Calculated properties

cotunnite-type CaF2 was studied in r2SCAN meta-GGA, where its me* equals 0.58 m0.
ZnMg2Cl6 (C2/m) was studied in GLLB-SC, where its me* equals 0.71 m0.
Within PBE+D4, CdCaCl4 (P2/m) is found to have a me* of 0.48 m0.
K2CuSb (Cmcm) (+2% biaxial strain in the (001) plane, other dimensions held) was studied in r2SCAN meta-GGA, where its me* equals 0.43 m0.
ScInN2 (Cm) (-3.6% uniaxial strain along [100], other dimensions held) was studied in GGA-PBE (remark: doubtful), where its me* equals 0.35 m0.
Within r2SCAN meta-GGA, SnTiBa2O6 (P4/mmm) (ε_[001] = +2.4%, uniaxial) (remark: doubtful) is found to have a me* of 0.72 m0.
Li2PNO2 (Cmc21) was studied in GGA-PBEsol, where its me* equals 0.59 m0.
Within GGA-PBEsol, SnCdO3 (C2/m) (biaxially strained by +2.4% in the (100) plane, cell otherwise fixed) is found to have a me* of 0.20 m0.